Calculated properties

Al$_{3}$Sc (scandium trialuminide) (Pm$\bar{3}$m), free-standing 1.18 nm thick (111) film, 5 atomic layers, with 3.5 Cl atoms/nm² adsorbed in an ordered layer on the top face by DFT (r2SCAN) (remark: this method missed its lab check on elements' work functions) -> work function Φ averaged over both faces 4.44 eV
RhI$_{2}$/Rh(111) adsorption system by optB88-vdW//rev-vdW-DF2 (remark: the same calculation in rev-vdW-DF2 missed its lab check) -> energy of formation from Rh(s), HI(g) and H$_{2}$(g) -3.29 eV
HF adsorbed on amorphous Al2O3 with 7.2 OH per nm², coverage 0.90 per nm², reacted: split into F (on Al) and H (on O), 1 F-H bond opened by ωB97M-V//r2SCAN+rVV10 (remark: not checked against measurements; one small patch, and a learned potential made the glass; the surface is metastable, as it has a lower form; other products may be lower) -> adsorption energy of the reacted state relative to the gas-phase molecule (negative if exothermic) -1.04 eV
Si(100) (2×1) surface with two H per dimer, one on each dimer atom, reaction Si-H* + Si(OEt)4 → Si-Si(OEt)3* + EtOH (ligand exchange on a hydrogen-ended surface), 1.18 nm² cell by r2SCAN+rVV10 (remark: crowded by its periodic images; the saddle covers only part of the step) -> transition-state interatomic distance of the H–O bond made in the reaction 1.00 Å, d(Si–Si) at the TS (bond formed) 2.99 Å, transition-state interatomic distance of the Si–H bond broken in the reaction 2.21 Å, transition-state interatomic distance of the Si–O bond broken in the reaction 1.79 Å, lower bound on the TS imaginary frequency 68 cm⁻¹
amorphous In-Ga-Zn oxide (In:Ga:Zn = 3:1:2), Zn atom (bonded to 4 O; 3.95 Å from the defect) at interstitial H (charge -1; as a hydroxyl; nearest metals Zn at 2.5 Å, Ga at 2.9 Å, In at 2.9 Å, Ga at 2.9 Å and In at 3.0 Å) by HSE06 on r2SCAN geometries (remark: such values missed their lab check; a learned potential made the glass; it may ionize in a larger cell; metals trap two of the electrons, and in HSE06 such forms are almost never as stable as charge +1; the sign means little, as η is near 1) -> ⁶⁷Zn quadrupolar coupling constant C_Q 14.0 MHz
amorphous InGaZnO$_{4}$ quenched at 270 K/ps, Zn atom (bonded to 5 O; 3.88 Å from the defect) at an O vacancy (charge 0; the missing O was bonded to 1 In, 1 Ga and 2 Zn; nearest metals Ga at 1.5 Å, Zn at 1.8 Å, In at 2.3 Å, Zn at 2.6 Å and Ga at 3.4 Å) by DFT (r2SCAN) (remark: such values missed their lab check; a learned potential made the glass; the structure isn't a minimum in HSE06; includes a lasting rearrangement of the glass) -> ⁶⁷Zn quadrupolar coupling constant C_Q 17.7 MHz, electric-field-gradient (EFG) asymmetry η 0.72
gaseous Zn2Cl4 in the saturated vapor over solid ZnCl2, framework structure, space group P21/c, 12 formula units per primitive cell by r2SCAN-D4//rev-vdW-DF2 (remark: the same calculation in rev-vdW-DF2 missed its lab check on differences between like compounds; melting and decomposition are ignored) -> equilibrium mole fraction at the temperature corresponding to a vapor pressure of 1 mmHg 0.019
gas-phase reaction RuF5 + H2 → RuHF4 + HF by ωB97M-V//PBE0-D3(BJ) (remark: not checked against measurements; oxidative addition wasn't searched) -> one-step barrier height in enthalpy at 298 K with respect to the free reactants 47.0 kJ/mol, one-step free-energy barrier at T = 298 K and p = 1 bar, measured from the isolated reactants 82 kJ/mol, one-step free-energy barrier at T = 500 K and p = 1 bar, measured from the isolated reactants 106 kJ/mol, one-step free-energy barrier at T = 700 K and p = 1 bar, measured from the isolated reactants 131 kJ/mol
an interstitial O2 molecule in amorphous In-Ga-Zn oxide (In:Ga:Zn = 10:1:1), at a site beside a void where it rests at charge 0 as a triplet O2 molecule, with O bonded to In at 2.61 Å, and O bonded to Zn at 2.40 Å by DFT (r2SCAN) (remark: a learned potential made the glass; not checked against measurements, and a related check on crystals missed; one site in one model; in a larger cell the conduction band may take its electrons) -> (0/2-) level's depth below the conduction band minimum 0.27 eV, (1-/2-) level's depth below the conduction band minimum 0.17 eV
Si–Si bond cleavage by water in the presence of aqueous F⁻ in the Si model cluster Si(SiH$_{3}$)F$_{2}$-SiH$_{3}$, 3 further explicit waters, etchant at 1 mol/L, an alternative to the lowest path found, associative path by DLPNO-CCSD(T)/CBS//B3LYP-D4 plus ωB97M-V/SMD solvation (remark: this method missed its lab check) -> ΔG‡(25 °C, largest rise from reactants or any earlier minimum) 72.9 kJ/mol
*SiH$_{3}$Br → *SiH$_{3}$ + *Br on t-WSi$_{2}$(112) (tetragonal phase, Si-terminated) by harmonic transition-state theory on r2SCAN+rVV10//rev-vdW-DF2 (remark: the same calculation in rev-vdW-DF2 missed its lab check on barriers) -> log₁₀ of the forward rate constant k$_{f}$ (s⁻¹) at 200 °C 9.2, log₁₀ of the forward rate constant k$_{f}$ (s⁻¹) at 300 °C 9.7, log₁₀ of the forward rate constant k$_{f}$ (s⁻¹) at 400 °C 10.0, 300 °C reverse rate constant per site at unit coverages, log10(k/s⁻¹) -3.1, reactive sticking coefficient at 300 °C (log10) -2.3
reaction NH$_{2}$OH + Si(OH)$_{2}$(GeH$_{3}$)$_{2}$ → Si(OH)$_{2}$(GeH$_{3}$)(ONH$_{2}$) + GeH$_{4}$ in aqueous solution, undissociated molecules at 1 mol/L in pure water, no explicit solvent by LC-ωPBE-D3(BJ)/SMD//B3LYP-D4 (remark: checked against only a few measurements) -> ΔG of reaction (25 °C) -86.6 kJ/mol
gas-phase reaction Ag(C5Me5) → Ag + C5Me5 by a collision-limit estimate on ωB97M-V//PBE0-D3(BJ) (remark: not checked against measurements) -> log10 k$_{∞}$ (s⁻¹), upper bound, 200 °C 5.1, log10 k$_{∞}$ (s⁻¹), upper bound, 300 °C 7.2, log10 k$_{∞}$ (s⁻¹), upper bound, 400 °C 8.6
TiSi2 (Fddd), dissolved Hf, rich limits set by the pure elements or spontaneous vacancies, ignoring other compounds by PBEsol on r2SCAN geometries (remark: the same calculation in r2SCAN missed its lab check; this route is in doubt) -> Ti-rich equilibrium activation enthalpy of diffusion via V_Ti, with its most stable site as the zero of energy 8.08 eV, Si-rich equilibrium activation enthalpy of diffusion via V_Ti, with its most stable site as the zero of energy 6.08 eV
dissociation of adsorbed Mo(CH$_{2}$CHCHCH$_{2}$)$_{3}$ into adsorbed Mo(CH$_{2}$CHCHCH$_{2}$)$_{2}$(CH$_{2}$CHCCH$_{2}$) and H on Mo(110) by harmonic transition-state theory on RPBE//rev-vdW-DF2 -> log₁₀ of the forward rate constant k$_{f}$ (s⁻¹) at 200 °C 9.1, log₁₀ of the forward rate constant k$_{f}$ (s⁻¹) at 300 °C 9.9, log₁₀ of the forward rate constant k$_{f}$ (s⁻¹) at 400 °C 10.4, 300 °C reverse rate constant per site at unit coverages, log10(k/s⁻¹) 4.2, reactive sticking coefficient at 300 °C (log10) 0.0
amorphous Ga-Zn-O with Ga:Zn = 1:5, O atom (bonded to 4 Zn; 3.08 Å from the defect) at interstitial H (charge -1; as H on metal; nearest metals Zn at 1.6 Å, Zn at 1.8 Å, Zn at 1.9 Å, Zn at 3.3 Å and Zn at 3.4 Å) by HSE06 on r2SCAN geometries (remark: such values missed their lab check; a learned potential made the glass; usually not the lowest form at this charge) -> nuclear quadrupole coupling constant C_Q of ¹⁷O 1.56 MHz
CH$_{2}$CHI/Ir(111) adsorption system by RPBE//rev-vdW-DF2 (remark: the same calculation in rev-vdW-DF2 missed its lab check; some starts fell apart, so it may be short-lived) -> ΔE$_{ads}$ (negative for stable adsorption) -0.68 eV, ΔE$_{form}$ with CH$_{4}$, HI and H$_{2}$ gases as the energy reference 2.36 eV
Ce(HO$_{2}$)(H$_{2}$O)$_{6}$²⁺ (aq), distorted square antiprismatic, doublet, ligand bound by 1 O and 1 OH, protonated at coordinated O; ligand, in any protonation state: peroxide by B3LYP-D4/C-PCM with no outer waters -> distance between cerium and the coordinating oxygen of the ligand 2.296 Å, bond length from Ce to the ligand's OH 2.549 Å, shortest cerium–water bond length 2.583 Å, longest Ce–water bond distance 2.616 Å
alpha-quartz SiO2 (P3221), Ge on Si's site next to N on O's site, charge +1, C1 symmetry by HSE06 at r2SCAN's lattice -> N-Si bond distance at the defect site 1.810 Å
amorphous TiO2 with 4.1 OH per nm², tricarbonyl(trimethylenemethane)ruthenium adsorbed on a full inhibitor layer of (dimethylamino)trimethylsilane (bound by SiMe3(NMe2) + H* → SiC3H9* + C2H7N; 3.4 per nm²), less one molecule per cell,, 1.46 nm² cell by transition-state theory on ωB97M-V//r2SCAN+rVV10 (remark: not checked against measurements; one patch of a glass that a learned potential made; with estimated vibrations) -> Arrhenius E$_{a}$ for molecular desorption at 250 °C 0.54 eV, log10 of the first-order rate constant for molecular desorption in s⁻¹ at 150 °C 11.0, log10 of the first-order rate constant for molecular desorption in s⁻¹ at 250 °C 12.3
GaN(10$\bar{1}$0)-supported Ir_6 cluster (bare support), lowest form found, unreacted with the surface by rev-vdW-DF2 (remark: the same calculation in r2SCAN+rVV10 missed its lab check; a larger cell may hold a lower, longer shape; rests on an intact structure that is metastable against reacting with the surface; the flat form isn't level) -> energy gain per atom on clustering of isolated adatoms (positive if clustering is favourable) 1.90 eV, energy cost of splitting off one atom as an isolated adatom 3.14 eV, energy per metal atom referenced to the bulk phase of the metal 1.85 eV, per-atom atomization energy of the supported cluster, to free atoms and the bare surface 5.86 eV, energy to split into supported clusters of 4 and 2 atoms 3.21 eV, energy to split into supported clusters of 3 and 3 atoms 2.66 eV
Zr2Si (I4/mcm), Si on Zr's site by PBEsol + dilute-defect thermodynamics (remark: not checked against measurements) -> E$_{f}$,eff (low T, stoichiometric composition) 2.44 eV
amorphous Ga-Zn-O with Ga:Zn = 2:1, O atom (bonded to 3 Ga; 3.06 Å from the defect) at an O vacancy holding two H (charge +2; as one H on metal and a hydroxyl; the missing O was bonded to 3 Ga; nearest metals Ga at 1.6 Å, Ga at 2.0 Å, Ga at 2.3 Å, Zn at 3.1 Å and Ga at 3.2 Å) by DFT (r2SCAN) (remark: such values missed their lab check; a learned potential made the glass) -> nuclear quadrupole coupling constant C_Q of ¹⁷O 6.54 MHz, electric-field-gradient (EFG) asymmetry η 0.40
bare AlN(0001) with a (2×2) Al adatom reconstruction, reaction H2O(g) → OH* + H* (dissociative adsorption; OH goes to the Al rest atom and H to the Al adatom) at an adatom and the nearest rest atom (bare Al and bare Al), 1.00 nm² cell by HSE06-D3(BJ)//r2SCAN+rVV10 (remark: its k-points omit Γ, so the gap may be too wide) -> calculated electronic gap of the thin slab model with its surface states prior to the reaction step 1.88 eV, ε$_{HOMO}$ of the starting slab relative to the vacuum level -4.66 eV, lowest unoccupied energy level of the starting slab with respect to vacuum -2.78 eV, calculated thin-slab E$_{g}$ at the TS including surface states 1.84 eV, calculated E$_{gap}$ (thin slab, incl. surface states, products adsorbed) 1.67 eV